First-principles data

With optB88-vdW//rev-vdW-DF2, we obtain for the reaction CHOH* → HCO* + H* on Si-terminated tetragonal MoSi2(112) (remark: the same calculation in rev-vdW-DF2 missed its lab check; the surface itself rearranges) an activation barrier from the adsorbed reactant of 0.86 eV.

With r2SCAN+rVV10//rev-vdW-DF2, we obtain for orthorhombic molybdenum diiodide (Cmce, orthorhombic) (remark: not checked against measurements) a harmonic free energy of formation at 200 °C (from solid Mo and I2 gas at 1 bar) of -0.424 eV/atom, a harmonic free energy of formation at 300 °C (from solid Mo and I2 gas at 1 bar) of -0.369 eV/atom and a harmonic free energy of formation at 400 °C (from solid Mo and I2 gas at 1 bar) of -0.315 eV/atom.

With LC-ωPBE-D3(BJ)/SMD//B3LYP-D4, we obtain for the F⁻-assisted Si–O hydrolysis step in the aqueous etching of SiO2 (modeled by the Si(OSiH3)2F-OSiH3 cluster) (microsolvated by 3 extra waters, 1 mol/L etchant, associative route) (remark: this method missed its lab check) a Gibbs energy barrier at 25 °C (largest rise from the reactants or any minimum reached first) of 52.3 kJ/mol and a log10 of the Eyring rate per bond in s⁻¹ (25 °C, 1 mol/L of etchant) of 3.6.

With DFT (r2SCAN), we obtain for substitutional H on the O site (H_O) in beta-gallium oxide (C2/m, monoclinic) (+1 charged defect at the triply coordinated O position with two Ga neighbors on tetrahedral sites) a displacement of H from the lattice site of 0.31 Å.

With DFT (r2SCAN), we obtain for N on O's site in amorphous In-Zn oxide (In:Zn = 1:3) (charge -1, as a nitride ion, with N bonded to Zn at 2.01 Å, In at 2.07 Å, In at 2.09 Å, In at 2.19 Å) (remark: a learned potential made the glass) a highest harmonic wavenumber of the defect's atoms, with the host held of 672 cm-1 and a Bader charge of that N of -1.46 e.

With r2SCAN+rVV10, we obtain for the etch step HCl(g) → Cl (on 1 Ge) + H (on 1 O) (HCl splitting its H-Cl bond, starting over Ge and O) on bare rutile GeO2(110) slab (A_cell = 1.07 nm²) (remark: not checked against measurements; sensitive to the slab's thickness) a reaction energy (from the separated reactants to the product) of -1.87 eV.

With transition-state theory on rev-vdW-DF2//r2SCAN+rVV10, we obtain for the reaction Mo(C6H6)2 → C12H11Mo* + H* (by C-H scission, on the surface's metal atoms) at a full inhibitor layer of bis(dimethylamino)dimethylsilane (bound by SiMe2(NMe2)2 → SiC4H12N* + C2H6N*; 1.1 per nm²), less one molecule per cell, on pristine TiN(100) (surface cell area 1.78 nm², p = 10 Pa) (remark: not checked against measurements; its electronic state is in doubt; with estimated vibrations) a Arrhenius activation energy of the reaction from the adsorbed state (250 °C) of 1.49 eV, a log10 of the rate constant of the reaction from the adsorbed state in s⁻¹ (250 °C) of -1.6 and a log10 of the reverse rate constant in s⁻¹ (250 °C) of 4.4.

With r2SCAN+rVV10 with HSE06 band edges, we obtain for Li on Zn's site in ZnTe (F-43m) (with the pure elements as reservoirs) (remark: not checked against measurements) a formation energy with Fermi level in mid gap of -0.86 eV and a most stable charge with Fermi level in mid gap of -1 e.

With PBEsol (partly with r2SCAN force constants) + T-matrix and Boltzmann transport, we obtain for Fe at an interstitial site (Fe_i) in zinc blende boron arsenide (defect conc. 1E20/cm³, zero charge, 2 unpaired e⁻) (remark: the same calculation in r2SCAN missed its lab check; leaves out scattering by the defect's spin or reorientation; from a small supercell, whose images affect the defect strongly) a lattice thermal conductivity at 300 K (with only the defect's force-constant change, as if it had no mass) of 180 W/(m K).

Calculations on the entrance-channel complex for gas-phase MoOCl4 + SiF(OH)(OSiH3)2 → MoO(OSiF(OSiH3)2)Cl3 + HCl (singlet; second reactant: a molecular model of a silanol beside a fluoride; surface modeled: silica) with ωB97X-D3(BJ) yield an entropy at 298 K and 1 bar relative to the separated reactants of -199.6 J/(mol K) and a total Hirshfeld charge on the first reactant's atoms of 0.01 e.

With TASK, we obtain for an O dangling bond (backed by one Si) near the interface of SiO2 on Si(001) under 1.5% biaxial tension (depth in a-SiO2 = 5.4 Å, relative to interface 1) (remark: one site in one model; shallow levels aren't counted) a stable charge across the gap of Si of -1 e.

Calculations on Al(CH3CH(CH2)CH3)(Me-amd) adsorbed on Al/Ir-terminated IrAl(110) (Me-amd: N,N'-dimethylacetamidinate) with RPBE//rev-vdW-DF2 (remark: the same calculation in rev-vdW-DF2 missed its lab check) yield a formation energy (against Al(s), CH4(g), NH3(g) and H2(g)) of 6.75 eV.

Calculations on the ligand transfer F* + AlCl(CH3)2 → CH3* + AlFCl(CH3), which hands CH3 to a top Hf atom (originally bonded to 5 F and 1 O) on amorphous HfO2 with 6.7 F per nm² (1.19 nm² cell) with transition-state theory on rev-vdW-DF2//r2SCAN+rVV10 (remark: r2SCAN+rVV10 missed its lab check on barriers; one patch of a glass that a learned potential made; the barrier may be largely the molecule's release from another site; the products lie above the transition state; the surface is metastable, as it has a lower form) yield a log10 of the rate of crossing the barrier in s⁻¹ (from the gas at 1 Torr, per free site, 350 °C) of 3.2, a log10 of the rate constant of crossing the barrier in s⁻¹ (from the adsorbed state, 150 °C) of 0.9, a log10 of the rate constant of crossing the barrier in s⁻¹ (from the adsorbed state, 250 °C) of 3.1 and a log10 of the rate constant of crossing the barrier in s⁻¹ (from the adsorbed state, 350 °C) of 4.5.

With PBE0-D3(BJ)/SMD//B3LYP-D4, we obtain for silicon–hydrogen bond cleavage by the OH⁻ ion in water for silicon modeled as a Si(SiH3)(OH)2-H cluster (microsolvated by 3 extra waters, 1 mol/L etchant, associative route) (remark: this method missed its lab check) a Gibbs energy barrier at 25 °C (largest rise from the reactants or any minimum reached first) of 49.1 kJ/mol and a log10 of the Eyring rate per bond in s⁻¹ (25 °C, 1 mol/L of etchant) of 4.2.

With HSE06-D3(BJ)//r2SCAN+rVV10, we obtain for the reaction SiHSiH3(g) + H* → SiH2(SiH3)* (insertion in a surface bond) at a surface Si atom at a step's edge on stepped Si(001)-2x1:H surface, SB steps, no rebonding at the edge (in-plane supercell area 4.73 nm²) (remark: not checked against measurements; a structure isn't fully relaxed) a reaction energy (from the separated reactants to the product) of -2.73 eV.

Calculations on the third intermediate in the aqueous cleavage of the Si-O bond of SiF3-OPO(OH)2 (a cluster model of phosphosilicate glass) by F⁻ (3 further explicit waters, etchant at 1 mol/L, associative path; at this point: adduct) with B3LYP-D4/C-PCM yield a Si-O distance (bond to the leaving group) of 1.833 Å.

With LAK with a full core hole on r2SCAN geometries, we obtain for an O atom (neighbours Ga at 1.80 Å (which has 4 O), Zn at 1.92 Å (4 O), In at 2.09 Å (6 O)) in a-InGaZnO4 cooled at a rate of 3 × 10¹² K/s (pristine structure from quench run 2, 1 eV line broadening, absolute energy scale set by the measured peak of ZnO) (remark: not checked against measurements; a learned potential made the glass) a peak cross-section of the O K-edge absorption (1st of 4 peaks) of 0.89 Mb, a peak cross-section of the O K-edge absorption (2nd of 4 peaks) of 0.83 Mb, a peak cross-section of the O K-edge absorption (3rd of 4 peaks) of 0.91 Mb and a peak cross-section of the O K-edge absorption (4th of 4 peaks) of 0.43 Mb.

With DFT (r2SCAN), we obtain for Cu on Al's site in RhAl (Pm-3m) (remark: not checked against measurements) a formation energy relative to that of Cu's most stable site (extreme Rh-rich limit, where a native defect costs no energy) of 0.00 eV, a formation energy relative to that of Cu's most stable site (extreme Al-rich limit, where a native defect costs no energy) of 0.76 eV and a formation energy relative to that of Cu's most stable site (chemical potentials midway between their two extremes) of 0.00 eV.

With transition-state theory on rev-vdW-DF2//r2SCAN+rVV10, we obtain for the reaction [C5H4N]* + Ru(tmm)(CO)3 → [C5H4N]Ru(tmm)(CO)2* + CO (Ru(tmm)(CO)3 = tricarbonyl(trimethylenemethane)ruthenium) at a full inhibitor layer of pyridine (bound by pyridine → C5H4N* + ½ H2; 4.6 per nm²) on clean (110) facet of Mo (surface cell area 1.54 nm², p = 10 Pa) (remark: not checked against measurements; from a constrained structure, not a true saddle; with estimated vibrations) a log10 of the rate constant of the reaction from the adsorbed state in s⁻¹ (250 °C) of -32.2.

Calculations on the reaction Ir(MeCp)* → Ir* + (MeCp)* on Ir(111) with RPBE//rev-vdW-DF2 (remark: DFT didn't follow the whole path) yield an activation barrier from the adsorbed reactant of 2.04 eV.

Calculations on the reaction Si3H8(g) + H* → SiH3* + Si2H6(g) (exchange with a surface group; the molecule's Si atom gives one of its own H atoms to the leaving group, and takes the surface's) at a surface Si atom on strained Si0.5Ge0.5(001)-(2×1):H, lattice-matched in plane to Si (strain −2.0%) (in-plane supercell area 2.36 nm²) with transition-state theory on r2SCAN+rVV10 (remark: not checked against measurements; a higher saddle may lie on the way; one random arrangement of the alloy) yield a log10 of the rate of crossing the barrier in s⁻¹ (from the gas at 1 Torr, per free site, 400 °C) of -10.5, a log10 of the rate of crossing the barrier in s⁻¹ (from the gas at 1 Torr, per free site, 600 °C) of -7.7, a log10 of the rate of crossing the barrier in s⁻¹ (from the gas at 1 Torr, per free site, 800 °C) of -6.0, a log10 of the rate of crossing the barrier in s⁻¹ (from the gas at 1 Torr, per free site, 1000 °C) of -4.7, a log10 of the rate constant of crossing the barrier in s⁻¹ (from the adsorbed state, 400 °C) of -1.5 and a log10 of the rate constant of crossing the barrier in s⁻¹ (from the adsorbed state, 600 °C) of 1.8.

Calculations on electron-impact dissociative attachment of OsI2 gas forming OsI and I⁻ with r2SCAN-D4//ωB97X-D3(BJ) (remark: not checked against measurements; includes a large, rough spin-orbit shift; an electronic state is unsure) yield a thermochemical threshold energy at 0 K of -0.01 eV.

With CCSD(T)//ωB97X-D3(BJ), we obtain for the gas-phase abstraction InF3 + H → InF2 + HF a reaction enthalpy at 298 K of -134.5 kJ/mol.

With RPBE, we obtain for cubic nickel monoaluminide (Pm-3m, cubic) (under (110)[1-11] shear, all other stress components relaxed) (remark: not checked against measurements) an engineering shear strain at the peak stress of 35 %.

Calculations on the aqueous cleavage of the Ge-Ge bond of GeH3-GeH3 (a cluster model of germanium) by water (pure water, 3 explicit water molecules added, direct adduct-free alternative to the lowest pathway identified) with LC-ωPBE-D3(BJ)/SMD//B3LYP-D4 (remark: this method missed its lab check; ωB97M-V's barriers for Ge and SiGe are far above those from measured etch rates) yield a Gibbs energy barrier at 25 °C (largest rise from the reactants or any minimum reached first) of 178.9 kJ/mol.

With ωB97X-D3(BJ), we obtain for MoO2F2 + HCOOH → MoO2(HCOO)F + HF (gas-phase protonolysis) a Mo-F distance (reacting bond in the first reactant) of 1.84 Å, a Mo-F Mayer bond order (reacting bond in the first reactant) of 0.82, a Hirshfeld charge on the Mo in the first reactant of 1.10 e, a H-O distance (reacting bond in the second reactant) of 0.97 Å and a H-O Mayer bond order (reacting bond in the second reactant) of 0.95.

With HSE06 on r2SCAN+rVV10 geometries, we obtain for Ge-substituted AlN in the rocksalt structure (cation-site occupancy: 6.25% Ge, 2.08% compensating vacancies) (σ = 0, single SQS configuration, Al44Ge3N48) (remark: the same calculation in r2SCAN+rVV10 missed its lab check) an energy relative to the wurtzite phase of 307.1 meV per formula unit.

Calculations on an O atom (bonded to 3 In; 3.28 Å from the defect) at an O vacancy holding one H (charge +1; as H on metal; the missing O was bonded to 3 In; nearest metals In at 2.0 Å, In at 2.1 Å, In at 2.8 Å, In at 3.3 Å and In at 3.7 Å) in amorphous indium-zinc oxide (2:1 In:Zn) with HSE06 on r2SCAN geometries (remark: such values missed their lab check; a learned potential made the glass) yield a quadrupole coupling C_Q of ¹⁷O of 4.52 MHz.

Calculations on H at an interstitial site (H_i) in zinc blende cadmium telluride (F-43m, cubic) (charge -1, C2v symmetry, local vibrational mode: the 3rd highest of 3, a bend or wag of H across its bonds to Cd and Cd) with DFT (r2SCAN) yield a harmonic wavenumber of 561 cm-1, a harmonic wavenumber (64-site cell, one k-point) of 565 cm-1 and a harmonic wavenumber (D in place of the defect's H) of 398 cm-1.

With r2SCAN+rVV10, we obtain for CHF3 on mono-H-terminated Ge(100)-(2×1), both dimer atoms carrying one H each (molecular adsorption, coverage 0.78 nm⁻²) a net Bader charge on the adsorbate of -0.04 e and a vacuum level shift on adsorption of 0.01 eV.

With PBE0-D3(BJ)//ωB97X-D3(BJ), we obtain for the gas-phase dissociative electron attachment e⁻ + B(iPr)Cl2 → BCl2 + iPr⁻ (remark: not checked against measurements) a thermochemical threshold energy at 0 K of 4.44 eV.

With HSE06 on r2SCAN geometries, we obtain for an O atom (bonded to 1 Ga and 2 Zn; 3.27 Å from the defect) at an O vacancy holding one H (charge -1; as H on metal; the missing O was bonded to 2 Ga and 2 Zn; nearest metals Ga at 1.3 Å, Zn at 1.8 Å, Zn at 2.1 Å, Zn at 3.2 Å and Zn at 3.4 Å) in amorphous gallium-zinc oxide (1:1 Ga:Zn) (remark: such values missed their lab check; a learned potential made the glass; metals trap two of the electrons, and in HSE06 such forms are almost never as stable as charge +1) a quadrupole coupling C_Q of ¹⁷O of 4.09 MHz.